amorphous In-Ga-Zn oxide (In:Ga:Zn = 1:3:2), metal atom (of those within 4 Å) whose 1s level changes most at an O vacancy (charge +2) / LAK ΔSCF on r2SCAN geometries (remark: not checked against measurements; a learned potential made the glass; most sites include a lasting rearrangement of the glass) / 1σ width of the Zn 2p core-level shift (CLS) distribution for the 9 sites where that species is Zn: 0.62 eV
Y,Ta-codoped polar orthorhombic ZrO2 (Pca2₁) with 6.25% Y and 6.25% Ta on the cation sites, biaxially strained (+2%) (001) film, one Zr28Y2Ta2O64 special quasi-random supercell, monodomain state, direction 1 the long axis and direction 3 the polar axis, with P measured from fluorite / LDA (remark: not checked against measurements) / elastic constant C44: 82 GPa / elastic constant C55: 77 GPa / elastic constant C66: 107 GPa
the gas-phase reaction MoI2 → MoI + I / ωB97M-V//PBE0-D3(BJ) / bond dissociation enthalpy, ΔH_298: 235.0 kJ/mol / G(products) − G(reactants) at 298 K and 1 bar: 202 kJ/mol / G(products) − G(reactants) at 500 K and 1 bar: 179 kJ/mol / G(products) − G(reactants) at 700 K and 1 bar: 156 kJ/mol
elementary step SiBr2Cl2* + * → SiBr2Cl* + Cl* on TaSi2(10-12) with Si termination / harmonic transition-state theory on r2SCAN+rVV10//rev-vdW-DF2 (remark: the same calculation in rev-vdW-DF2 missed its lab check on barriers) / log10(k_f/s⁻¹) at 200 °C: 4.8 / log10(k_f/s⁻¹) at 300 °C: 6.1 / log10(k_f/s⁻¹) at 400 °C: 7.1 / log10 of the backward rate constant in site⁻¹ s⁻¹ at 300 °C and unit coverages: -4.3 / common logarithm of the reaction probability per molecule striking the surface from the gas at 300 °C: -7.0
gaseous InH2(iPr), name: dihydrido(isopropyl)indium / binary-encounter-Bethe (BEB) theory on Hartree-Fock orbitals with an ωB97M-V threshold (remark: not checked against measurements) / peak electron-impact total ionization cross section (TICS): 13.2 Å² / electron energy at which the ionization cross section peaks: 73 eV
Ru interstitial in a-Ga2O3, charge state q = +2, electron chemical potential at midgap, average over the cells' most stable sites / HSE06 on r2SCAN geometries (remark: not checked against measurements; a learned potential made the glass; charge or spin leaves the guest in some cells; an electronic state is unsure) / solution energy relative to a free Ru atom: -5.29 eV
Ru(acac)3 adsorbed on hydroxylated monoclinic HfO2(-111), with 2.3 terminal OH and 2.3 bridging OH per nm², molecular adsorption, coverage 0.57 nm⁻² / r2SCAN+rVV10 (remark: not checked against measurements; partly dissociated, with a bond stretched by over 18%) / E_ads (negative for stable adsorption): -2.29 eV
amorphous InGaZnO4, O atom (bonded to 1 In and 2 Ga; 3.14 Å from the defect) at an O vacancy (charge +2; the missing O was bonded to 3 In and 1 Ga; nearest metals In at 2.2 Å, Ga at 2.4 Å, In at 2.4 Å, In at 2.6 Å and Ga at 3.4 Å) / r2SCAN (remark: not checked against measurements; a learned potential made the glass; without the cell's charged background, about 0.2 eV higher per unit of positive charge; with the core hole its sign may differ) / O 1s XPS binding energy shift (initial-state approximation) referenced to the mean of all O sites in the defect-free film: 0.42 eV / O 1s binding energy shift without final-state effects, relative to the same atom in the absence of the defect: 0.17 eV
AsMe3 adsorbed on bare Cu(111), molecular adsorption, coverage 1.14 nm⁻² / rev-vdW-DF2 / length of the shortest adsorbate-to-surface As-Cu bond: 2.38 Å
rutile SnO2 (P42/mnm), N migration by the vacancy mechanism, path: the lowest for long-range travel along one line, on O's site, paired with a vacancy of O, charge +1 / HSE06 (remark: a rival form or path lies close; not checked against measurements) / lowest eigenvalue of the saddle-point elastic dipole tensor relative to the orientation-averaged ground state (positive for lattice expansion): -11.3 eV / intermediate principal value of the saddle-point elastic dipole tensor relative to the orientation-averaged ground state (positive = expansive): 1.6 eV / ΔP_max, largest principal elastic dipole of the transition state after subtracting the orientation-averaged ground-state dipole (positive for dilatation of the crystal): 5.6 eV
Si(111):H (1 H per top Si), etch step (*Si)SiI3 + HF(g) + H2O(g) → *SiH + H2O(g) + SiI3F(g) (HF breaking the last Si-Si back bond, with H2O as the proton's relay), 1.15 nm² slab model / HSE06-D3(BJ)//r2SCAN+rVV10 (remark: its k-points omit Γ, so the gap may be too wide; the saddle covers only part of the step) / calculated HOMO–LUMO gap of the thin slab at the transition state, including surface states: 1.52 eV
ZrN (Fm-3m), Ag migration by the vacancy mechanism, on Zr's site, paired with a vacancy of Zr, rich limits set by the pure elements or spontaneous vacancies, ignoring other compounds / PBEsol on r2SCAN geometries (remark: the same calculation in r2SCAN missed its lab check; diffusion in real samples may be far faster) / diffusion activation energy at the equilibrium vacancy concentration under Zr-rich conditions: 6.35 eV / diffusion activation energy at the equilibrium vacancy concentration under N-rich conditions: 3.38 eV
hydroxylated anatase TiO2(001), with 4.7 terminal OH per nm², Hf atom (in Cl3Hf; bonded to 3 Cl, and to 2 O of the surface) of the adsorbed product of the step O-H* + HfCl4 → O-HfCl3* + HCl, coverage 0.78 per nm² / HSE06 ΔSCF on r2SCAN+rVV10 geometries (remark: not checked against measurements; the real surface's full reconstruction is left out; the product may have lower forms; less sure for a transition metal in a compound) / E_B(Hf 4f7/2) − E_B(Hf 4f7/2 of Hf bonded to 4 Cl in gas-phase HfCl4): -1.89 eV
gaseous PtO2⁻, doublet, anion of: platinum dioxide / ωB97X-D3(BJ) / zero-point energy: 0.120 eV
gaseous CuH(vtms)⁻, doublet, anion of: hydrido(vinyltrimethylsilane)copper / ωB97X-D3(BJ) / Cu–H distance (center to ligand): 1.558 Å / smallest copper–carbon internuclear separation (central atom to ligand): 2.063 Å / longest Cu(center)–C(ligand) distance: 2.117 Å / H-Cu-vtms angle: 172 degrees
gaseous HfClBr2, name: dibromochlorohafnium / ωB97M-V without VV10//ωB97X-D3(BJ) / dipole moment μ: 0.09 D
Ir (Fm-3m), free-standing 0.89 nm thick (111) film, 4 atomic layers, 300 K, current along [10-1] / r2SCAN (remark: not checked against measurements) / ballistic conductance per unit width: 19.5 G₀/nm / G_ballistic/A: 1.69 ×10¹⁵ S/m² / ratio of ballistic conductance per cross-sectional area to that of the bulk: 0.845 / fraction of bulk conductivity at the same constant scattering time: 0.660
amorphous SiO2 surface with OH at an areal density of 4.1 nm⁻², Zr atom (in a molecule with no bond to the surface; bonded to 4 N) of intact adsorbed Zr(NEtMe)4, θ = 0.69 nm⁻² / r2SCAN+rVV10 (remark: one small patch, and a learned potential made the glass; the surface is metastable, as it has a lower form; at best metastable, as a reacted form is lower) / shortest Zr–N bond length: 2.02 Å / longest Zr-N bond distance: 2.16 Å / perpendicular height above the outermost heavy atom of the adsorbate-free substrate: 2.2 Å
amorphous Ga-Zn oxide (Ga:Zn = 1:1), Ga atom (bonded to 4 O; 3.30 Å from the defect) (the lower in coupling of 2 such) at an O vacancy (charge 0; the missing O was bonded to 1 Ga and 3 Zn; nearest metals Zn at 1.5 Å, Ga at 1.7 Å, Zn at 1.8 Å, Zn at 2.5 Å and Ga at 3.3 Å) / r2SCAN (remark: such values missed their lab check; a learned potential made the glass) / ⁷¹Ga C_Q: -20.0 MHz / EFG tensor asymmetry: 0.32
HfSiO4 (I41/amd), B on Si's site / DD-RSH-CAM (remark: this method missed its lab check on levels) / zero-phonon line (ZPL) for electron capture at q = 0: 6.35 eV / lattice reorganization energy λ (e⁻ capture, initial q = 0): 1.73 eV / mean phonon energy of the q → q − 1 electron-capture transition with q = 0: 73 meV / lower-bound estimate of the Huang–Rhys parameter S for electron trapping in charge state 0: 23.7 / classical electron capture barrier for charge state 0: 3.07 eV / photoluminescence peak energy for radiative recombination of a conduction-band electron with the defect in charge state 0: 4.62 eV
gas-phase reaction SiF2I2 → SiF2I + I / RPBE//PBE0-D3(BJ) / reaction enthalpy at 298 K: 262.8 kJ/mol
cyclo[CH(SiH)CHCHCHCH](ad) → C5H5(ad) + SiH(ad) on MoSi2(112) (tetragonal, Si-terminated, C5H5 = cyclopentadienyl) / rev-vdW-DF2 (remark: not checked against measurements; the surface itself rearranges) / reaction energy for separately adsorbed reactants and products: 0.24 eV
cubic yttrium oxide (#206), ruthenium dopant on an yttrium site (Ru_Y), 8a site, CN = 6 (O), d_avg = 2.28 Å / DD-RSH-CAM (remark: the carriers may be the host's own; a charge may not be stable) / highest stable charge q: 4 e
the reaction SiCl2N(CH3)2* → N(CH3)2* + SiCl2* on Ni/Si-terminated NiSi(111) / r2SCAN+rVV10//rev-vdW-DF2 (remark: the same calculation in rev-vdW-DF2 missed its lab check) / forward activation barrier from the adsorbed reactant: 0.80 eV
amorphous oxide with a metal composition of In:Ga:Zn = 5:1:3, Ga atom (bonded to 4 O; 3.62 Å from the defect) at an O vacancy holding one H (charge +1; as H on metal; the missing O was bonded to 2 In, 1 Ga and 1 Zn; nearest metals Ga at 2.0 Å, In at 2.3 Å, In at 2.5 Å, Zn at 2.5 Å and In at 3.4 Å) / HSE06 on r2SCAN geometries (remark: such values missed their lab check; a learned potential made the glass) / ⁷¹Ga C_Q: 13.6 MHz
bare Ru(0001), C atom (bonded to 3 H and C) of intact adsorbed EtSH, coverage 0.99 per nm² / r2SCAN ΔSCF on r2SCAN+rVV10 geometries (remark: its lab check passed, but had no case like this; at best metastable, as a reacted form is lower) / C 1s BE (vs. E_F, one-point calibration to experiment): 285.18 eV
wz-AlN with a cation-site La concentration of 8.33%, (0001) film, +3% epitaxial strain, one Al44La4N48 SQS supercell / r2SCAN+rVV10 / average Bader charge per Al atom: 2.49 e / average Bader charge per La atom: 1.83 e / average Bader charge per N atom: -2.43 e
O vacancy near the interface of SiO2 on 4H-SiC, polar (0001)/(000-1) faces, 0.9 Å into a-SiO2 from interface 1, SiO2/4H-SiC(0001) (Si face) / HSE06 (remark: one site in one model; this method missed its lab check) / (+2/0) charge transition level above the VBM of 4H-SiC: 0.35 eV
the aqueous cleavage of the Si-O bond of Si(OSiH3)F2-OSiH3 (a cluster model of SiO2) by HF with HCl, 3 further explicit waters, etchant at 1 mol/L, its parts already together, associative path / ωB97M-V/SMD//B3LYP-D4 (remark: this method missed its lab check) / relative electronic energy of the product complex (separated reactants set to zero): -36.7 kJ/mol
gaseous SiMe3(OtBu), name: (tert-butoxy)trimethylsilane / r2SCAN-D4//ωB97X-D3(BJ) (remark: not checked against measurements) / vertical IE: 8.92 eV / AIE: 8.65 eV
Si0.5Ge0.5(100) 2×1 with a single H bonded to each dimer atom, etch step H(g) → H (on the site's own Si), with the surface's Ge-Si parted (the first reaction of H• near the Si-Ge dimer bond of (*Ge)(*GeH)(*Si)SiH), Si site with initial d(Si–H) = 1.49 Å, d(Si–Si) = 2.36 Å, d(Si–Ge) = 2.40, 2.45 Å, 1.22 nm² supercell / r2SCAN+rVV10 (remark: not checked against measurements; one random arrangement of the alloy) / E(product) − E(separated reactants): -1.11 eV
isolated system of one neutral technetium atom and one neutral indium atom, spin treatment: unrestricted, state: lowest found / scalar-relativistic r2SCAN / difference between the numbers of majority- and minority-spin electrons at 0.35 Å: 4 / difference between the numbers of majority- and minority-spin electrons at 0.4 Å: 4 / difference between the numbers of majority- and minority-spin electrons at 0.45 Å: 4 / difference between the numbers of majority- and minority-spin electrons at 0.5 Å: 6 / difference between the numbers of majority- and minority-spin electrons at 0.6 Å: 0.00 / difference between the numbers of majority- and minority-spin electrons at 0.7 Å: 0.00